GGA-PBEsol predicts that a Zr atom occupying a Ti lattice site (next to 9 Pd and 5 Ti) in tetragonal Ti3Pd5 [P4/mmm] (1 out of 12) has an electronic density of states near the Fermi level (within about 0.4 eV) of 0.745 states/eV per atom.
GGA-PBEsol predicts that monoclinic Ge3SiC4 [Pm] has an electronic density of states near the Fermi level (within about 0.4 eV) of 0.221 states/eV per atom.